DFT results

Within r2SCAN with independent particles and HSE06's gap, where absorption reaches 1 per μm, SrGeTeO6 in P312 (remark: by direct transitions alone, 0.40 eV above the indirect gap) is found to have a threshold energy hν for an absorption coefficient of 1 per micron of 5.65 eV.
Within r2SCAN+rVV10, the (100) surface plane of NaSbS2 in C2/m is found to have an ionization potential (IP) of 4.87 eV.